Computed values

orthorhombic Sc₂ZrCu₃ [Cmmm] | DFT-r2SCAN | ρλ product along the least favorable axis: 16.8 ×10⁻¹⁶ Ω m²
orthorhombic SrCaAgGa [Amm2] | DFT-r2SCAN | ρλ product along the least favorable axis: 27.3 ×10⁻¹⁶ Ω m²
monoclinic AgCo(SO₄)₂ [C2/m] | r2SCAN+U | ρλ product along the least favorable axis: 727 ×10⁻¹⁶ Ω m²
In3Ga3Sn [P63/m] | DFT-r2SCAN | ρλ product along the least favorable axis: 10.4 ×10⁻¹⁶ Ω m²
Sc3AsP2 [P-3m1] | DFT-r2SCAN | ρλ product along the least favorable axis: 49.0 ×10⁻¹⁶ Ω m²
rhombohedral Zr₂Ti₃Ru [R3̄m] | DFT-r2SCAN | ρλ product along the least favorable axis: 17.7 ×10⁻¹⁶ Ω m²
monoclinic Ca₆Ag₂N [P2₁/c] | DFT-r2SCAN | ρλ product along the least favorable axis: 37.9 ×10⁻¹⁶ Ω m²
YMgPt [Pnma] | DFT-r2SCAN | ρλ product along the least favorable axis: 33.6 ×10⁻¹⁶ Ω m²
tetragonal MgZrIr₄Zn₂ [P4/mmm] | DFT-r2SCAN | ρλ product along the least favorable axis: 12.1 ×10⁻¹⁶ Ω m²
rhombohedral K₂Pd₃Tl [R3̄m] | DFT-r2SCAN | ρλ product along the least favorable axis: 33.0 ×10⁻¹⁶ Ω m²
orthorhombic RuRh₃Al₄ [Pmmm] | DFT-r2SCAN | ρλ product along the least favorable axis: 20.7 ×10⁻¹⁶ Ω m²
tetragonal Sc₂AgAu₃ [P4mm] | DFT-r2SCAN | ρλ product along the least favorable axis: 25.4 ×10⁻¹⁶ Ω m²
tetragonal CoNiPdPt [I4̄m2] | DFT-r2SCAN | ρλ product along the least favorable axis: 9.29 ×10⁻¹⁶ Ω m² | charge-current spin polarization Pj: 52 %
monoclinic La₃Mg₂Co₂ [C2/m] | DFT-r2SCAN | ρλ product along the least favorable axis: 45.5 ×10⁻¹⁶ Ω m²
tetragonal WCr₃ [P4/mmm] | DFT-r2SCAN | ρλ product along the least favorable axis: 21.7 ×10⁻¹⁶ Ω m² | charge-current spin polarization Pj: 9 %
orthorhombic Zn₉In₃Ga₂ [Immm] | DFT-r2SCAN | ρλ product along the least favorable axis: 9.71 ×10⁻¹⁶ Ω m²